Crystal & Symmetry & Case & Method & Remark & Result \\
\hline
FeSi2 & P4/mmm & -1.6% biaxial strain in the (001) plane & rev-vdW-DF2 & - & density of states within about 0.2 eV of the Fermi level 0.387 states/eV per atom; mean Fermi velocity 2.654 10⁵ m/s; energy relative to the unstrained cell 7.815 meV/atom; mean in-plane stress, positive in tension -6.433 GPa \\
gamma''-NbNi3 & I4/mmm & +1% uniaxial strain along [110], other dimensions held & DFT (LDA) & - & density of states within about 0.2 eV of the Fermi level 0.414 states/eV per atom; mean Fermi velocity 4.098 10⁵ m/s; energy relative to the unstrained cell 1.437 meV/atom; uniaxial stress, positive in tension 3.888 GPa \\
YOs₂GeAs & I4mm, tetragonal & - & SG4 & - & density of states within about 0.2 eV of the Fermi level 0.409 states/eV per atom \\
BaPdPt2O6 & Cmmm & on the lattice of SrPdPt2O6 & DFT-r2SCAN & - & density of states within about 0.2 eV of the Fermi level 0.157 states/eV per atom \\
LuRuSn & P4/nmm, tetragonal & - & rev-vdW-DF2 & - & density of states within about 0.2 eV of the Fermi level 0.680 states/eV per atom \\
CdNi₂AuN & P4/mmm, tetragonal & - & DFT-HSE06 & - & density of states within about 0.2 eV of the Fermi level 0.308 states/eV per atom \\
NbW₂Mo & F4̄3m, cubic & - & rSCAN & doubtful & density of states within about 0.2 eV of the Fermi level 0.398 states/eV per atom \\
LiCaRuGa₃ & R3m, rhombohedral & - & DFT-r2SCAN & - & density of states within about 0.2 eV of the Fermi level 0.580 states/eV per atom \\
AuF₂ (gold(II) fluoride) & Cmce, orthorhombic & - & HSE06+D3(BJ) & - & density of states within about 0.2 eV of the Fermi level 0.277 states/eV per atom \\
Ta₃NbW₂Ru₂ & Pmm2, orthorhombic & - & DFT-r2SCAN & - & density of states within about 0.2 eV of the Fermi level 0.362 states/eV per atom \\
Pd₄PtAg₄ & I4/mmm, tetragonal & +2% uniaxial strain along [001], other dimensions held & DFT-r2SCAN & - & density of states within about 0.2 eV of the Fermi level 0.481 states/eV per atom; energy relative to the unstrained cell 3.583 meV/atom; uniaxial stress, positive in tension 3.476 GPa \\
MgY₂S₃ & P3̄m1, trigonal & - & DFT-HSE06 & - & density of states within about 0.2 eV of the Fermi level 0.215 states/eV per atom \\
Lu₂AuO₂ & I4/mmm, tetragonal & - & DFT-HSE06 & - & density of states within about 0.2 eV of the Fermi level 0.133 states/eV per atom \\
Ba₂Ni₃Ga & Pmm2, orthorhombic & - & HISS & - & density of states within about 0.2 eV of the Fermi level 0.416 states/eV per atom \\
La2PdSi & Amm2 & - & DFT-PBEsol & - & density of states within about 0.2 eV of the Fermi level 0.799 states/eV per atom; mean Fermi velocity 2.285 10⁵ m/s; shear modulus (Hill average) 19.51 GPa; Young's modulus (Hill average) 53.12 GPa; Drude plasma energy (mean over directions) 2.043 eV; resistivity times mean free path, ρλ (mean over directions) 30.99 10⁻¹⁶ Ω m² \\
La₂Ag₂Al & Immm, orthorhombic & on the lattice of Ca2Ag2Al & DFT-PBEsol & - & density of states within about 0.2 eV of the Fermi level 1.018 states/eV per atom \\
Sn₃Si₆C & Imm2, orthorhombic & +3% biaxial strain in the (001) plane & DFT-HSE06 & - & density of states within about 0.2 eV of the Fermi level 0.083 states/eV per atom; energy relative to the unstrained cell 16.83 meV/atom; mean in-plane stress, positive in tension 4.071 GPa \\
Cu3Ag & P-6m2 & - & DFT-PBEsol & - & density of states within about 0.2 eV of the Fermi level 0.315 states/eV per atom; mean Fermi velocity 10.40 10⁵ m/s; shear modulus (Hill average) 47.30 GPa; Young's modulus (Hill average) 128.3 GPa; elastic constant C11 224.3 GPa; elastic constant C12 134.0 GPa \\
MgScIrNi & F-43m & on the lattice of MgScIrRh & DFT (LDA) & - & density of states within about 0.2 eV of the Fermi level 0.358 states/eV per atom; mean Fermi velocity 4.278 10⁵ m/s; largest spin moment on one atom 0.000 μB \\
ScYPt2 & P4/mmm & - & DFT-r2SCAN & - & density of states within about 0.2 eV of the Fermi level 0.548 states/eV per atom; mean Fermi velocity 6.969 10⁵ m/s; Drude plasma energy (mean over directions) 6.662 eV; Drude plasma energy (in the basal plane) 6.695 eV; Drude plasma energy (along c) 6.597 eV; resistivity times mean free path, ρλ (mean over directions) 8.954 10⁻¹⁶ Ω m² \\
Lu₄S & R3̄m, rhombohedral & - & DFT-PBEsol & - & density of states within about 0.2 eV of the Fermi level 1.059 states/eV per atom; shear modulus (Hill average) 30.57 GPa; Young's modulus (Hill average) 77.74 GPa; elastic constant C11 102.0 GPa; elastic constant C12 40.30 GPa; elastic constant C13 23.54 GPa \\
ScAuC₂ & Amm2, orthorhombic & - & DFT-r2SCAN & - & density of states within about 0.2 eV of the Fermi level 0.370 states/eV per atom; mean Fermi velocity 4.504 10⁵ m/s; Drude plasma energy (mean over directions) 4.043 eV; resistivity times mean free path, ρλ (mean over directions) 16.59 10⁻¹⁶ Ω m² \\
Cu₂HgGeS₂Te₂ & Fmm2, orthorhombic & -0.8% biaxial strain in the (010) plane & DFT-PBEsol & - & density of states within about 0.2 eV of the Fermi level 0.104 states/eV per atom; energy relative to the unstrained cell 1.040 meV/atom; mean in-plane stress, positive in tension -0.907 GPa \\
MgVRh₂ & P4/mmm, tetragonal & - & DFT-HSE06 & - & density of states within about 0.2 eV of the Fermi level 0.526 states/eV per atom; mean Fermi velocity 4.306 10⁵ m/s \\
Ca₂HfZrSbP₃ & Pm, monoclinic & -0.5% biaxial strain in the (001) plane & HSE03+SOC & - & density of states within about 0.2 eV of the Fermi level 0.124 states/eV per atom; energy relative to the unstrained cell 0.509 meV/atom; mean in-plane stress, positive in tension -0.709 GPa \\
NaBaZr2O6 & P4/mmm & on the lattice of NaBaNb2O6 & DFT-HSE06 & - & density of states within about 0.2 eV of the Fermi level 0.402 states/eV per atom \\
TiNb2Mo3 & Cmm2 & +1.2% biaxial strain in the (100) plane & DFT-PBEsol & - & density of states within about 0.2 eV of the Fermi level 1.028 states/eV per atom; energy relative to the unstrained cell 5.210 meV/atom; mean in-plane stress, positive in tension 4.037 GPa \\
Ag₂Sb & C2/c, monoclinic & - & SOGGA11 & - & density of states within about 0.2 eV of the Fermi level 0.474 states/eV per atom; shear modulus (Hill average) 6.47 GPa; Young's modulus (Hill average) 18.78 GPa; Poisson's ratio (Hill average) 0.452; longitudinal speed of sound in a polycrystal 2.924 km/s; transverse speed of sound in a polycrystal 0.866 km/s \\
OsPt₄ & I4/m, tetragonal & - & DFT-HSE06 & - & density of states within about 0.2 eV of the Fermi level 0.553 states/eV per atom; shear modulus (Hill average) 139.9 GPa; Young's modulus (Hill average) 365.6 GPa; elastic constant C11 473.9 GPa; elastic constant C12 224.5 GPa; elastic constant C13 246.2 GPa \\
W6PtAl & Pm-3 & - & DFT-HSE06 & - & density of states within about 0.2 eV of the Fermi level 0.266 states/eV per atom; shear modulus (Hill average) 162.1 GPa; Young's modulus (Hill average) 412.9 GPa; elastic constant C11 620.4 GPa; elastic constant C12 146.0 GPa; elastic constant C44 125.1 GPa \\
InAu₂Sb & R3̄m, rhombohedral & +2.4% uniaxial strain along [1-100], other dimensions held & r2SCAN+SOC & - & density of states within about 0.2 eV of the Fermi level 0.440 states/eV per atom; mean Fermi velocity 10.60 10⁵ m/s; energy relative to the unstrained cell 4.697 meV/atom; uniaxial stress, positive in tension 2.692 GPa \\
Nb₃Ru & Fm3̄m, cubic & at 15 GPa & DFT-PBEsol & - & density of states within about 0.2 eV of the Fermi level 0.501 states/eV per atom; mean Fermi velocity 5.926 10⁵ m/s \\